Calculated properties

PBE gives PbGa<sub>2</sub>O<sub>4</sub> in Cc ((001)-plane biaxial strain: +1.5%, cell clamped out of plane) (remark: doubtful) a directional harmonic mean hole mass ⟨1/m<sub>h</sub>*⟩⁻¹ of 2.916 m0.